First-principles data

Formula  Space group  System  Theory  Remark  Result
vanadium cobalt silicide (VCo6Si)  P4/mmm, tetragonal  -  r2SCAN  -  plasma frequency 3.80 eV; rms Fermi velocity 2.51 ×10⁵ m/s; resistivity times mean free path 9.37 ×10⁻¹⁶ Ω m²; lowest plasma frequency 3.49 eV; highest plasma frequency 4.37 eV; resistivity times mean free path along best axis 6.67 ×10⁻¹⁶ Ω m²
LaY2Si4  Immm  -  r2SCAN  -  unscreened plasma energy of free electrons 3.23 eV; least unscreened plasma energy over polarisations 2.08 eV; lowest plasmon 14.61 eV; plasmonic quality −ε1/ε2 at 633 nm 0.05; sunlight absorbed by an opaque piece 47 %; daylight through a 10 nm film 31 %
BiGa2AlS6  C2/c  -  r²SCAN + SOC  -  valence spin splitting 0.00 meV; valence spin splitting coefficient α 0.00 eV Å; conduction spin splitting 0.00 meV; conduction spin splitting coefficient α 0.00 eV Å
Mg-Ag-Ga compound MgAg5Ga6  C2/m, monoclinic  -  r2SCAN  -  mean Bader charge (Mg) 1.57 e; mean Bader charge (Ag) -0.27 e; mean Bader charge (Ga) -0.03 e
BaRbPSe4  P2_1/m, monoclinic  -  r²SCAN+rVV10  -  electron density of states mass 0.89 m_e; effective density of conduction states at 300 K 2.1e+19 per cm³; distance to the next conduction band 0.45 eV; hole mass 0.90 m_e; hole density of states mass 2.0 m_e; effective density of valence states at 300 K 7e+19 per cm³
Pd7SnSb2Te2  I4/mmm  -  HSE06  -  calculated band gap 0.00 eV
ordered Hf0.75Zr0.25O2  P1, triclinic  -  HSE06  -  calculated least direct gap 6.05 eV; calculated band gap with spin-orbit coupling 5.76 eV; calculated least direct gap with spin-orbit coupling 6.04 eV
Cr-Pt compound CrPt8  I4/mmm, tetragonal  -  r2SCAN  -  plasma frequency 6.24 eV; rms Fermi velocity 3.91 ×10⁵ m/s; resistivity times mean free path 5.81 ×10⁻¹⁶ Ω m²; lowest plasma frequency 6.18 eV; highest plasma frequency 6.34 eV; resistivity times mean free path along best axis 5.54 ×10⁻¹⁶ Ω m²
bismuth uranium telluride (BiUTe)  P4/nmm, tetragonal  -  r²SCAN+rVV10  -  sizes of spin moments (with spin-orbit coupling, U) 2.56 μB; net spin moment (with spin-orbit coupling) 2.67 μB per formula unit
PbTiO3-type VZnBi2O6  -  -  r²SCAN+U  -  volume 13.4 Å³/atom
rubidium uranium zirconium selenide (Rb2U2ZrSe6)  C2/m, monoclinic  -  HSE06  -  calculated least direct gap 0.51 eV
BaZn2GaSn  I4mm  -  r2SCAN  -  field gradient Vzz (Sn) 4.76 ×10²¹ V/m²; field gradient's asymmetry (Sn) 0.00
NiRh6Cu  C2/m  -  r2SCAN  metallic, and in good metals electrons carry most of the heat  bulk over shear modulus 2.05; longitudinal sound speed 5.99 km/s; transverse sound speed 3.26 km/s; mean sound speed 3.63 km/s; Debye temperature 458 K; minimum lattice thermal conductivity 1.2 W/(m K)
Sc3Hf3FeBi2  P-62m  -  r2SCAN  -  states at the Fermi level per eV per atom of its element (Sc 3d) 0.40; states at the Fermi level per eV per atom of its element (Hf 5d) 0.50; states at the Fermi level per eV per atom of its element (Fe 3d) 0.27; states at the Fermi level per eV per atom of its element (Bi 6s) 0.002; states at the Fermi level per eV per atom of its element (Bi 6p) 0.064
potassium yttrium scandium oxide (K4Y3ScO8)  R-3m, rhombohedral  -  HSE06  -  calculated band gap with spin-orbit coupling 5.46 eV
Pt3Te2  C2/c  -  r2SCAN  -  formation energy -0.20 eV/atom
C20H14MnO10  P-1, triclinic  -  r²SCAN+rVV10  -  electron mass (at 14° from [10−1]) 2.9 m_e; electron mass (at 8° from [110]) 12 m_e; electron mass (at 14° from [1−11]) 46 m_e
Ba3AlGe3  Imm2  -  r2SCAN  -  bulk modulus 37 GPa
Mg-Pd-Bi compound Mg6PdBi2  P-62m, hexagonal  -  r2SCAN  -  states at the Fermi level 0.44 per eV per atom
La-Ag-Zn compound LaAg2Zn3  Cmcm, orthorhombic  -  r2SCAN  -  states at the Fermi level per eV per atom of its element (La 5d) 1.32; states at the Fermi level per eV per atom of its element (La 4f) 0.15; states at the Fermi level per eV per atom of its element (Ag 4d) 0.054; states at the Fermi level per eV per atom of its element (Zn 3d) 0.008
Sn2Sb2Se5  P-3m1, trigonal  119Sn Mössbauer parameters  r²SCAN+rVV10  -  isomer shift against CaSnO3 or SnO2 (Sn) 3.66 mm/s; quadrupole splitting (Sn) 0.03 mm/s; field gradient Vzz (Sn) -0.35 ×10²¹ V/m²; field gradient's asymmetry (Sn) 0.00
Mg-Ni-Rh-In compound Mg3Ni2RhIn3  P-62m, hexagonal  -  r2SCAN  -  electrons per atom (filled shells, Ni 3d) 9.0; band centre from the Fermi level (filled shells, Ni 3d) -1.47 eV; electrons per atom (filled shells, Rh 4d) 8.8; band centre from the Fermi level (filled shells, Rh 4d) -2.22 eV; electrons per atom (filled shells, In 5s) 1.3; band centre from the Fermi level (filled shells, In 5s) -5.95 eV
thallium scandium nitride (TlSc3N2)  P6_3/mmc, hexagonal  -  r2SCAN  -  field gradient Vzz (Tl) -71.8 ×10²¹ V/m²; field gradient's asymmetry (Tl) 0.00; field gradient Vzz (N) 0.30 ×10²¹ V/m²; field gradient's asymmetry (N) 0.00; quadrupole coupling size (N) 0.150 MHz; highest NQR line (N) 0.113 MHz
cadmium gallium aluminum sulfide (CdGaAlS4)  I-4, tetragonal  -  HSE06  -  calculated least direct gap 3.70 eV; calculated band gap with spin-orbit coupling 3.70 eV